Calculated properties

| compound | space group | case | theory | formation energy [eV/atom] | measured |
|---|---|---|---|---|---|
| Ta₃CoB₄ | P2₁/m | - | r²SCAN | -0.7 | - |
| Sb₃S₄ | P2₁/m | - | r2SCAN+rVV10 | -0.2 | - |
| ZrMoO₄ | P4̄2₁m | - | r²SCAN | -2.9 | - |
| Na4SnO4 | P-421c | - | r²SCAN | -1.7 | - |
| Pt₂Se | P4̄m2 | - | r2SCAN+rVV10 | -0.2 | - |
| HfSnWSe₆ | P1 | - | r2SCAN+rVV10 | -0.8 | - |
| Sc₂Co₄H | R3m | - | r²SCAN | -0.2 | - |
| 3R-CuScO₂ | - | - | r2SCANh | -2.6 | - |
| GaNbO₂F₄ | C2 | non-spin-polarized | r2SCAN+U+rVV10 | -3.0 | - |
| Bi₃Fe₂SbO₁₀ | P2₁ | - | r2SCAN+U+rVV10 | -1.5 | - |
| YCu₂Si | Pmmn | - | r²SCAN | -0.5 | - |
| BaCr2S5 | Fd-3m | - | r²SCAN | -1.1 | - |
| Fe2Co3Sn | P4/nmm | - | r²SCAN | -0.1 | - |
| TiMn | Pm-3m | - | r²SCAN | -0.1 | - |
| Cu3WSe5 | P3 | - | r2SCAN+rVV10 | -0.3 | - |
| Mg₃AgSb₃ | P3m1 | - | r2SCAN+rVV10 | -0.3 | - |
| VPt₂Al₃ | R3̄m | - | r²SCAN | -0.9 | - |
| ZrWS5 | P21/m | - | r2SCAN+rVV10 | -1.1 | - |
| Ag3Ga2P3 | P3 | - | r2SCAN+rVV10 | -0.2 | - |
| Cu₂Be₂O₅ | P1 | - | r²SCAN | -1.6 | - |
| Ge2TaO6 | Pc | - | r²SCAN | -1.4 | - |
| AgSbS2 | R-3m | - | r²SCAN | -0.2 | AgSbS2 (phase not stated): formation enthalpy = -103 kJ/mol (298 K, EMF) |
| Cr₅C₂Se | Cmmm | - | r²SCAN | 0.0 | - |
| In4WO5 | I4 | - | r²SCAN | -1.4 | - |